Computed values

According to PBEsol, Sc₈TeS₃ (space group I4mm) (remark: doubtful: the cell and its end members may not have kept one structure) has an E_mix (ref. Sc₂S and Sc₂Te, both P4/nmm) of 93.58 meV per atom.